Simulation summary

ZrTa2N (space group P4/nmm), (001) surface; DFT (r2SCAN) (remark: on (001), O next to Zr, H to N and Zr); r2SCAN E$_{act}$ for H$_{2}$O_ads dissociation: 0.19 eV; r2SCAN TS energy for H$_{2}$O dissociation relative to the gas-phase molecule and clean surface: -0.499 eV